DFT results

Hf3Pt on amorphous ZrO2 was studied in r²SCAN (remark: a learned potential made the glass; this method failed a lab check: effective work function on HfO₂), where its effective work function (EWF) equals 3.67 eV.

a lithium chloride (100)/copper antimony disulfide (001) stack was studied in r2SCAN+rVV10 with HSE06 band edges, where its VBO (film − the substrate) equals -2.48 eV and its CBO (film − the substrate) equals 3.77 eV.

Within r2SCAN+rVV10, P21/m MoTe2(001) on P-3m1 MgCl2(0001) is found to have a shortest interatomic distance across the interface of 3.86 Å and an interface dipole potential step ΔV of 0.143 eV.

Within r2SCAN+rVV10, Ti3Se4 (10-10)/sodium bromide (110) (remark: this method failed a lab check: work of separation) is found to have a work of separation W_sep of 0.531 J/m2.

Within r2SCAN+rVV10, lutetium niobate (010)/tetragonal zirconia (001) is found to have a work of separation W_sep of 2.93 J/m2, a shortest interatomic distance across the interface of 2.28 Å and an interface dipole potential step ΔV of -0.0890 eV.

SrLa4AcGa5HfO18 (#143) was studied in r²SCAN, where its mean atomic volume equals 12.2 Å^3/atom.

Within r2SCAN+rVV10 with HSE06 band edges, a platinum (111)/yttrium orthoaluminate (110) stack, coincidence cell 3 (remark: this method failed a lab check: a barrier's change between two metals on one substrate) is found to have an electron injection barrier of 4.12 eV and a hole injection barrier of 3.23 eV.

Within r2SCAN+rVV10, fcc cobalt (100)/tetragonal zirconia (001) (remark: this method failed a lab check: work of separation) is found to have a work of separation W_sep of 1.66 J/m2.

Within r²SCAN, trigonal dititanium carbide (#166) is found to have a net spin moment of 0.00 Bohr magnetons per atom.

Within r²SCAN, the interface between IrPd and hafnium oxide (remark: a learned potential made the glass) is found to have a workfunction of the detached gate metal of 4.68 eV and an unrelaxed interfacial separation energy per unit area of 1.26 J/m2.

indium (001)/cesium zirconium chloride (100) was studied in r2SCAN+rVV10 (remark: this method failed a lab check: work of separation), where its work of separation W_sep equals 0.166 J/m2.

Within r2SCAN+rVV10, F-43m AlP(110) on Pnma NdGaO3(100) is found to have a work of separation W_sep of 2.08 J/m2, a shortest interatomic distance across the interface of 1.83 Å and an interface dipole potential step ΔV of 1.76 eV.